{"formula": "rhombohedral LaAlO3", "sg": "R-3c", "case": "Mn on Al's site, in its lowest form at each charge", "xc": "hybrid DFT (HSE06)", "remark": "rough, as the host's stress is far from linear; not checked against measurements", "pressure coefficient of ε(+1/0) − EV [meV/GPa]": 33, "pressure dependence of the (+1/0) level depth below EC, d(EC − ET)/dP [meV/GPa]": -42}
{"formula": "Si-Si bond rupture of Si(OH)F-Si under attack by water (with help from H3PO4) in aqueous solution, on an edge of a ten-atom cage of silicon with H caps, as on a (100) face (cluster model)", "case": "3 added explicit waters, c(etchant) = 1 mol/L, along the associative path", "xc": "ωB97M-V/SMD//B3LYP-D4", "remark": "this method missed its lab check; in ωB97M-V/SMD it lies below a neighboring minimum, so is no barrier from that side", "activation free energy ΔG‡ from the isolated reactants to TS1 at 25 °C (H transfer with formation of the Si-O bond) [kJ mol⁻¹]": 72.9}
{"formula": "the reaction CCHCHC(O)CCHCHC* → CCHCHCCO* + CHCHC* on Pt(111)", "xc": "optB88-vdW//rev-vdW-DF2", "remark": "not checked against measurements", "reaction energy with each species adsorbed separately [eV]": -0.28}
{"formula": "gaseous Nb(CH3O)4I", "xc": "ωB97X-D3(BJ)", "dipole moment [D]": 2.80}
{"formula": "amorphous InGaZnO_x (In/Ga/Zn molar ratio 2/1/1)", "case": "Ga atom (bonded to 4 O; 3.85 Å from the defect) at an O vacancy with one H 3.7 Å away (charge -1; as H on metal; the missing O was bonded to 1 In, 1 Ga and 1 Zn; the metals nearest to the vacant site are In at 2.2 Å, In at 2.6 Å, Ga at 3.3 Å, Zn at 3.6 Å and Ga at 3.8 Å)", "xc": "LAK on r2SCAN geometries", "remark": "such values missed their lab check; a learned potential made the glass; it may ionize in a larger cell; metals trap two of the electrons, and in HSE06 such forms are almost never as stable as charge +1; includes a lasting rearrangement of the glass", "⁷¹Ga quadrupolar coupling constant C_Q [MHz]": 10.2}
{"formula": "bare NiSi (010) substrate (Pnma axes, b < a, c)", "case": "surface Ni atom (bonded to 4 Si, and to C and Co of the adsorbate; 0.1 Å above the adsorbate-free surface's top heavy atom) beside intact adsorbed CoCp(CO)2, surface coverage 0.89 nm⁻²", "xc": "PBEsol ΔSCF on r2SCAN+rVV10 geometries", "remark": "its lab check passed, but had no case like this; the thin slab distorts; the surface is metastable, as it has a lower form; partly dissociated, with a bond stretched by over 18%; its calibration, in a metal, may not carry over", "Ni 2p3/2 binding energy (referenced to the Fermi level, calibrated to one measured line) [eV]": 853.02}
{"formula": "Ti2AlC", "sg": "P6_3/mmc, hexagonal", "case": "diffusion of interstitial lithium", "xc": "DFT (r2SCAN)", "Li magnetic moment at the saddle point [μ_B]": 0, "relaxation volume at the saddle point [Å³]": 10.4, "shortest Li–Al separation in the transition-state geometry [Å]": 2.19, "shortest Li–Ti separation in the transition-state geometry [Å]": 2.55}
{"formula": "proton-transfer transition state of the gas-phase ligand exchange ReCl5 + CH3CH(CH3)OH → Re(CH3CH(CH3)O)Cl4 + HCl", "case": "triplet channel", "xc": "ωB97X-D3(BJ)", "interatomic distance R(H-Cl) of the incipient bond [Å]": 1.44, "Mayer's bond order for the nascent hydrogen-chlorine bond": 0.67}